First-principles data

According to r2SCAN, cubic LaRhSi (P2_13) has a calculated bandgap energy of 0.00 eV. Experimentally, it has a band gap of 0 eV (cubic, a metal, no gap).

At the HSE06 level, monoclinic Y2O2(O2) (C2/m) shows a calculated bandgap energy of 3.77 eV.

According to HSE06, orthorhombic LaBiS2I2 (Pmm2) has a calculated bandgap energy of 2.42 eV.

At the HSE06 level, hexagonal Ca3Ir(CN)3 (P6_3/m) shows a calculated bandgap energy of 1.43 eV.

According to HSE06, monoclinic TlBi(IO3)4 (Cc) has a calculated bandgap energy of 3.72 eV.

At the HSE06 level, orthorhombic Ba3B2N4 (Pnna) shows a calculated bandgap energy of 2.08 eV.

At the r2SCAN level, trigonal NiAgSn2 (P-3m1) shows a calculated bandgap energy of 0.00 eV.

According to HSE06, monoclinic AgPH2Se2 (C2/m) has a calculated bandgap energy of 1.98 eV.

According to r2SCAN, tetragonal BaAu2Sb2 (I4/mmm) has a calculated bandgap energy of 0.00 eV.

According to r2SCAN, NaLuPd6O8 (Pm-3) has a calculated bandgap energy of 0.00 eV.

At the r2SCAN level, hexagonal VBe4C3 (P6_3/mmc) shows a calculated bandgap energy of 0.00 eV.

According to HSE06, In2O (P-3m1) has a calculated bandgap energy of 0.00 eV.